## beta-SiC, B_C-H_i complex, 3C polytype, charge +1, spin 1/2, about C2v symmetry, nucleus: Si with 1 H at 1.72 Å, 3 C at 1.84 to 1.89 Å and 1 B at 2.03 Å, 2.03 Å from the atom with the most spin, mean of 2 alike
HSE06 results
remark: probably depends on the cell's size; the isotropic part lacks core polarization
Si-29 contact hyperfine constant: 13.6 MHz
²⁹Si anisotropic hyperfine parameter b (with A∥ = a + 2b): -0.38 MHz

## beta-Si3N4, O_N-Si_N complex, charge -1, spin 1/2, on the N site with 3 Si at a mean 1.74 Å and the N site with 3 Si at a mean 1.74 Å, about C1 symmetry, nucleus: Si with 3 N at 1.75 to 1.76 Å and 1 Si at 2.19 Å, 2.86 Å from the atom with the most spin
PBEsol on HSE06 geometries results
remark: the isotropic part lacks core polarization
Si-29 contact hyperfine constant: -43.0 MHz
²⁹Si anisotropic hyperfine parameter b (with A∥ = a + 2b): -2.53 MHz

## Si-I, Au_Si-Ga_Si complex, charge 0, spin 1, about C3v symmetry, nucleus: Si with 4 Si at 2.35 to 2.36 Å, 7.72 Å from the atom with the most spin, mean of 6 alike
r²SCAN on HSE06 geometries results
remark: the ground state is unsure; the isotropic part lacks core polarization
Si-29 contact hyperfine constant: -3.94 MHz
²⁹Si anisotropic hyperfine parameter b (with A∥ = a + 2b): -1.01 MHz

## α-quartz SiO2 (P3221), B on Si's site next to S on O's site, charge 0, spin 1/2, about C1 symmetry, nucleus: Si with 3 O at 1.61 Å and 1 S at 2.09 Å, 2.09 Å from the atom with the most spin
DD-PBE0 on HSE06 geometries results
remark: the isotropic part lacks core polarization
Si-29 contact hyperfine constant: 28.7 MHz
²⁹Si anisotropic hyperfine parameter b (with A∥ = a + 2b): -0.50 MHz